Crystal, Space group, Case, Functional, Remark, Isotropic ²⁷Al hyperfine coupling a [MHz], Axial ²⁷Al hyperfine coupling b (A∥ = a + 2b) [MHz]
wurtzite AlN, P63mc, "C on N's site next to Ge on Al's site, charge +1, spin 1/2, about Cs symmetry, nucleus: Al with 3 N at 1.86 to 1.88 Å and 1 C at 2.10 Å, 2.1 Å from the atom with the most spin", PBEsol on HSE06 geometries, the isotropic part lacks core polarization, 13.4, 12.6